Q: What does Meep, on r2SCAN give for Ba2ZnOsO6 [Fm-3m, no. 225]?
A: The wire-grid extinction ratio at 365 nm is 11.7 dB and the wire-grid transmittance at 365 nm is 74 %.

Task: estimate the Meep, on r2SCAN with the gap of VASP's G0W0@r2SCAN result for bunsenite (nickel monoxide) (gap: G0W0, wavelength: 365, period: 100, width: 30, height: 150).
Answer: wire-grid extinction ratio at 365 nm 0.8 dB and wire-grid transmittance at 365 nm 96 %